Simulation summary

Compound	Symmetry	System	Method	Remark	Result
In₂Os₂LaB	P4/mmm, tetragonal	-	PET-OMat-S (machine-learned potential)	-	single-crystal elastic constant C44 69.67 GPa; VRH Poisson's ratio 0.241; polycrystalline longitudinal sound velocity 4.685 km/s; isotropic aggregate VS 2.736 km/s; ΘD (elastic) 338.1 K
Pd₈SbP₂	C2/m, monoclinic	(100) in-plane biaxial strain of +1.5%	r2SCAN+SOC	-	computed Eg 0.0 eV
GaRuMn₂	P4/mmm, tetragonal	under 4 GPa pressure	PBEsol+DMFT	-	maximum long-time d-shell magnetic moment in the paramagnetic phase 3.142 Bohr magnetons; maximum instantaneous local moment of a d shell 3.400 Bohr magnetons
NiCo₂W	P4/mmm, tetragonal	ε_[001] = +2.4%, uniaxial	DFT-LDA	doubtful: the average over energy may be far from the value at the Fermi level itself, and can even change the other way	N(E) within ~0.2 eV of EF 0.541 states/eV per atom